Within r²SCAN+SOC, Ti$_3$PdAg$_2$ (space group #123) is found to have an electronic density of states near the Fermi level (within about 0.2 eV) of 0.853 states/eV per atom, a largest local magnetic moment (spin contribution) of 0.783 μ_B and a largest single-atom μ$_{orb}$ (magnitude) of 0.012 μ_B.